Calculated properties

| Formula | Symmetry | Case | Theory | Remark | Result |
|---|---|---|---|---|---|
| gas-phase protolysis NiCp2 + PH3 → Ni(PH2)Cp + CpH | - | - | transition-state theory with Eckart tunneling on ωB97M-V//ωB97X-D3(BJ) | this method missed its lab check on rates | log10 of the per-collision reaction probability at 100 °C in the high-pressure limit -22.4; log10 of the per-collision reaction probability at 200 °C in the high-pressure limit -18.4; log10 of the per-collision reaction probability at 300 °C in the high-pressure limit -15.8; log10 of the per-collision reaction probability at 400 °C in the high-pressure limit -13.9 |
| O_i at the 52.2° Σ75 (3 -4 0)/(2 -11 10) asymmetric GB in NiAl (CsCl type) | - | site ranked 73 of 141 from the most stable by a learned potential, 0.81 solute atoms per nm² | RPBE | not checked against measurements; counted from an added atom in the bulk, though it's lower there on a host's site; it moved off that site as it relaxed; may depend on the cell's size | segregation energy from an interstitial site in bulk NiAl (negative if bound) -1.37 eV |
| monoclinic hafnium(IV) oxide | No. 14 | Ti_Hf–Ba_Hf center, charge -3, spin 1/2, about C1 symmetry, nucleus: Hf with 7 O at 2.03 to 2.26 Å, 3.34 Å from the atom with the most spin | DD-PBE0 on HSE06 geometries | hardly checked against measurements for such a metal; the isotropic part lacks core polarization | A_iso(¹⁷⁷Hf) 7.61 MHz; ¹⁷⁷Hf dipolar HFC A_dip (A∥ = A_iso + 2A_dip) 0.31 MHz |
| reaction [TiO(H2O)5]²⁺ + C10H16N2O8 ⇌ [Ti(C10H14N2O8)(H2O)2]²⁺ + 4 H2O in aqueous solution | - | ligand, in any protonation state: ethylenediaminetetraacetate | r2SCAN-D4/SMD//B3LYP-D4 with 12 explicit outer waters | not checked against measurements, and ωB97M-V/SMD's mean absolute error on binding constants is 2.5 log units; a species often fell apart among outer waters | log10(Keq) at T = 25 °C 7.0 |
| reaction MoO2(acac)2(g) + 11/3 O3(g) → Mo(s) + 10 CO(g) + 7 H2O(g) | - | acac: acetylacetonate | rev-vdW-DF2 | this method missed its lab check, putting depositions too far uphill | reaction energy from total electronic energies -14.25 eV; ΔG_rxn (200 °C, each gas at 1 bar) -24.02 eV; ΔG_rxn (300 °C, each gas at 1 bar) -25.93 eV; ΔG_rxn (400 °C, each gas at 1 bar) -27.81 eV |
| solution-phase reaction SiF3(OAl(OH)2(H2O)) + H3PO4 = SiF3(OP(O)(OH)2) + Al(OH)3(H2O) (as written, in water) | - | undissociated molecules at 1 mol/L in pure water, no explicit solvent | ωB97M-V/C-PCM//B3LYP-D4 | checked against only a few measurements | ΔG_rxn at 25 °C 53.5 kJ mol⁻¹ |
| metathesis reaction GeCl4 + BBr3 → GeBrCl3 + BBr2Cl in the gas phase | - | - | transition-state theory with Eckart tunneling on ωB97M-V//ωB97X-D3(BJ) | not checked against measurements | log10 of the high-pressure-limit rate constant (cm³ molecule⁻¹ s⁻¹) at 100 °C -29.5; log10 of the high-pressure-limit rate constant (cm³ molecule⁻¹ s⁻¹) at 200 °C -26.4; log10 of the high-pressure-limit rate constant (cm³ molecule⁻¹ s⁻¹) at 300 °C -24.4; log10 of the high-pressure-limit rate constant (cm³ molecule⁻¹ s⁻¹) at 400 °C -22.9 |
| wurtzite aluminium nitride | No. 186 | Os_Al, charge -1, spin 1, about C3v symmetry | r2SCAN on HSE06 geometries | - | combined contribution of all aluminum atoms to the net spin magnetisation 0.20 electrons; combined contribution of all nitrogen atoms to the net spin magnetisation 0.50 electrons; combined contribution of all osmium atoms to the net spin magnetisation 1.30 electrons |
| LiNbO3-type lithium metatantalate | - | Co_Ta | r2SCAN with HSE06 band edges | less sure for a partly filled d or f shell; the host's gap is unsure; this method missed its lab check | E(4+/3+) - E_VBM 1.00 eV; E_CBM - E(4+/3+) 4.44 eV; E(3+/+) - E_VBM 1.18 eV; E_CBM - E(3+/+) 4.25 eV |
| SiH2I2 adsorbed on Si(110), with one H on each top Si atom | - | coverage 0.80 per nm², intact | rev-vdW-DF2//r2SCAN+rVV10 | not checked against measurements | adsorption energy (negative if bound) -0.37 eV |
| wurtzite gallium mononitride | - | N_i–Sc_Ga center, charge +2, spin 1/2, about Cs symmetry, nucleus: Ga with 4 N at 1.94 to 1.96 Å, 3.57 Å from the atom with the most spin | r2SCAN on HSE06 geometries | - | ⁶⁹Ga nuclear quadrupole coupling eQV_zz/h -4.75 MHz; atomic spin population (Voronoi partitioning) -0.001 electrons |
| breaking of the Zr-O bond in a cluster model of ZrO2, Zr(OH)2F-OZr(OH)3, on reaction with HF in the aqueous phase | - | 3 further explicit waters, etchant at 1 mol/L, a path on which the metal first binds the new group | r2SCAN-D4/SMD//B3LYP-D4 | this method missed its lab check; includes the metal's uptake of water; the metal may hold too few waters; forms with a further bridge, which can be much lower, were left out | free energy of the Zr–F bond-forming transition state TS1 relative to the isolated reactants at 25 °C -57.2 kJ mol⁻¹; ΔG(INT1) at 25 °C relative to separated reactants (scissile bond intact, incoming non-water ligand coordinated to the metal) -121.8 kJ mol⁻¹; G_rel of the 2nd TS (2 H transfers, T = 25 °C, zero at isolated reactants) -77.3 kJ mol⁻¹; relative free energy of the bond-intact second intermediate bearing a new non-aqua ligand on the metal (25 °C, sum of isolated reactants set to zero) -122.4 kJ mol⁻¹; relative Gibbs energy of TS3 (Zr-O scission, 25 °C, separated reactants = 0) -78.6 kJ mol⁻¹ |
| amorphous InGaO_x (In/Ga = 2/1) | - | In atom (bonded to 6 O at 2.07 to 2.47 Å), defect-free, quenched sample 7 | r2SCAN | such values missed their lab check, which had only other elements; a learned potential made the glass; the sign means little, as η is near 1 | ¹¹⁵In NQCC (C_Q) 245 MHz; quadrupole asymmetry parameter η 0.94 |
| zinc-blende gallium monophosphide | No. 216 | V_P–Zn_Ga center, in its lowest form at each charge | r2SCAN | not checked against measurements | E(0/−) - E_VBM 1.21 eV; linear pressure coefficient of ε(0/-1) − E_VBM -26 meV/GPa; d(EC − ET)/dp, 0/-1 level 7 meV/GPa |
| decomposition of adsorbed COH to adsorbed OH and adsorbed atomic carbon on the Ir(100) surface | - | - | optB88-vdW//rev-vdW-DF2 | not checked against measurements | ΔrE for separately adsorbed species -0.18 eV |
| monoclinic zirconium(IV) oxide | - | Bi_Zr, charge 0, spin 1/2, about C1 symmetry, nucleus: Bi with 7 O at 2.13 to 2.43 Å, part of the defect and with the most spin | DD-PBE0 on HSE06 geometries | this charge is never the stable one | atomic spin population (Voronoi partitioning) 0.229 electrons |